Calculated properties

wadeite-type Rb2HfSi3O9 | Boltzmann equation in the hybrid HSE06 | share of the lattice thermal conductivity that is tunnelling between modes at 300 K by the Boltzmann equation in HSE06: 21.77 % | ratio of the best direction's lattice thermal conductivity to the worst's at 300 K by the Boltzmann equation in HSE06: 1.25 | lattice thermal conductivity in HSE06 at 300 K in the worst direction: 1.51 W/(m K) | mean width of the phonons, as a share of their frequency, at 300 K by the Boltzmann equation in HSE06: 2.83 % | mean lattice thermal conductivity at 300 K by the Boltzmann equation in HSE06: 1.64 W/(m K)